DFT results

According to r²SCAN, SiO2/GaN(1-100) interface with a nearby oxygen vacancy (at a depth of 1.4 Å in amorphous SiO2 from interface 2, 2-fold coordinated by Si) (remark: one site in one model; a metastable level in HSE06; the same calculation in HSE06 missed its lab check) has a (+2/+1) charge transition level above the VBM of GaN of 1.20 eV and a (+1/0) charge transition level above the VBM of GaN of 0.68 eV.

At the r²SCAN level, Al,Sc-codoped m-HfO2 (P21/c), 6.25% Al and 6.25% Sc per cation site, compensating V_O on 3.12% of O sites (0 GPa, Hf28Al2Sc2O62 quasirandom supercell, single configuration) (remark: not checked against measurements) shows a smallest of the three pseudocubic lattice parameters of 5.121 Å, an intermediate pseudo-cubic cell parameter of 5.142 Å and a largest of the three pseudocubic cell lengths of 5.268 Å.